Within rev-vdW-DF2, the reaction Al(CH3)2(Cp)* → Al(CH3)(Cp)* + CH3* on Al-terminated RuAl(100) (remark: this method puts whole depositions too far uphill) is found to have a surface reaction energy ΔE, each adsorbate in its own cell of 0.14 eV.

Within rev-vdW-DF2, the surface reaction Al(CH3)2Cl2(a) → Al(CH3)Cl2(a) + CH3(a) over Al-terminated TiAl(110) (γ phase) (remark: this method puts whole depositions too far uphill) is found to have a surface reaction energy ΔE, each adsorbate in its own cell of -0.20 eV.

Within optB88-vdW//rev-vdW-DF2, cleavage of SiH2SiH2* into 2 SiH2* on Si-terminated WSi2(112) in its tetragonal phase (remark: not checked against measurements) is found to have a surface reaction energy ΔE, each adsorbate in its own cell of -0.04 eV.

Within r2SCAN+rVV10//rev-vdW-DF2, CH3N(C)CH3* → CH3N(C)CH2* + H* on Ru(0001) (remark: not checked against measurements) is found to have a surface reaction energy ΔE, each adsorbate in its own cell of -0.05 eV.